Q: What does hybrid DFT (HSE06) give for a defect pair of a Sc substitutional on Al and a native N interstitial in wurtzite AlN (charge +1, spin 1, about Cs symmetry, nucleus: N with 4 Al at 1.84 to 1.91 Å, 2.72 Å from the atom with the most spin, mean of 2 alike)?
A: The isotropic ¹⁴N hyperfine coupling a is 2.76 MHz, the axial ¹⁴N hyperfine coupling b (A∥ = a + 2b) is 0.89 MHz, the quadrupole coupling eQVzz/h of ¹⁴N is -0.58 MHz, the field-gradient asymmetry η is 0.61, the net spin on the atom (in its Voronoi cell) is 0.029 electrons and the net s spin on the atom (in its PAW sphere) is 0.002 electrons.

Q: What does r2SCAN on HSE06 geometries give for the Au interstitial in wurtzite GaN (charge +2, spin 1/2, about Cs symmetry, nucleus: N with 2 Ga at 1.89 Å and 1 Au at 1.90 Å, with the most spin) (remark: in a test radical the isotropic part was over 25% off the all-electron value)?
A: The isotropic ¹⁴N hyperfine coupling a is 51.2 MHz and the axial ¹⁴N hyperfine coupling b (A∥ = a + 2b) is 34.7 MHz.

Q: What does r2SCAN on HSE06 geometries give for a defect pair of an O substitutional on N and a Si substitutional on B in h-BN (at the measured lattice, charge -1, spin 1/2, about C1 symmetry, nucleus: N with 3 B at 1.42 to 1.52 Å, 3.12 Å from the atom with the most spin) (remark: this charge is never the stable one; in a test radical the isotropic part was over 25% off the all-electron value)?
A: The isotropic ¹⁴N hyperfine coupling a is 11.3 MHz and the axial ¹⁴N hyperfine coupling b (A∥ = a + 2b) is 1.36 MHz.